{"formula": "pair of neutral He atoms in vacuum", "case": "lowest electronic state found, spin-unrestricted", "xc": "scalar-relativistic r2SCAN", "net number of unpaired spins at a separation of 1.8 Å": 0.00, "net number of unpaired spins at a separation of 2 Å": 0.00, "net number of unpaired spins at a separation of 2.2 Å": 0.00}
{"formula": "c-boron nitride", "case": "Sn_B defect, charge +1, no free-carrier scattering, 1e20 defects/cm³", "xc": "PBEsol (partly with r2SCAN force constants) + T-matrix and Boltzmann transport", "remark": "the same calculation in r2SCAN missed its lab check on dopants that give free carriers; the defect's scattering is probably a little low; from a small supercell, whose images affect the defect strongly", "average inverse relaxation time for phonon-defect scattering at 3 THz (force-constant change ΔK only) [ns⁻¹]": 0.15, "average inverse relaxation time for phonon-defect scattering at 4 THz (force-constant change ΔK only) [ns⁻¹]": 0.53, "average inverse relaxation time for phonon-defect scattering at 6 THz (force-constant change ΔK only) [ns⁻¹]": 3.4, "average inverse relaxation time for phonon-defect scattering at 8 THz (force-constant change ΔK only) [ns⁻¹]": 16, "average inverse relaxation time for phonon-defect scattering at 12 THz (force-constant change ΔK only) [ns⁻¹]": 180, "average inverse relaxation time for phonon-defect scattering at 16 THz (force-constant change ΔK only) [ns⁻¹]": 120}
{"formula": "tungsten disilicide", "sg": "I4/mmm", "case": "C11b structure, in shear on (001) along [100], other stresses relaxed", "xc": "RPBE", "remark": "the same calculation in r2SCAN missed its lab check; in r2SCAN an instability sets in before the peak", "τ_ideal (true shear stress, first peak) [GPa]": 36.1}
{"formula": "amorphous oxide of Ga and Zn in the atomic ratio 1:5", "case": "Zn atom (bonded to 4 O at 1.88 to 2.08 Å), defect-free, quenched sample 2", "xc": "HSE06 on r2SCAN geometries", "remark": "such values missed their lab check; a learned potential made the glass", "⁶⁷Zn quadrupolar coupling constant C_Q [MHz]": 31.5}